{"compound": "C diffusion along the coincidence interface of Mo(110) with TiN(001)", "system": "matched at 12:10 surface cells, rotated by 26.2°, TiN strained by -1.9% and -4.1%", "method": "RPBE", "remark": "the same calculation in r2SCAN missed its lab check; an idealized interface", "C_i migration barrier, [1̄11] direction [eV]": 2.10, "C_i migration barrier, [11̄2] direction [eV]": 2.10}